Simulation summary

- wurtzite AlN [#186], substitutional boron on the aluminum site adjacent to substitutional germanium on the aluminum site, charge 0, spin 1/2, about C1 symmetry, nucleus: Al with 4 N at 1.85 to 1.90 Å, 3.24 Å from the atom with the most spin: DD-PBE0 on HSE06 geometries (remark: this charge is never the stable one) ²⁷Al nuclear quadrupole coupling constant (NQCC) 2.11 MHz, spin-up minus spin-down electron count in the atom's Voronoi cell 0.020 electrons
- sapphire (Al2O3), substitutional platinum on the aluminum site, charge -1, spin 1, about C3 symmetry, nucleus: Al with 6 O at 1.89 to 1.95 Å, 2.71 Å from the atom with the most spin: DD-PBE0 on HSE06 geometries ²⁷Al nuclear quadrupole coupling constant (NQCC) 2.30 MHz, spin-up minus spin-down electron count in the atom's Voronoi cell -0.004 electrons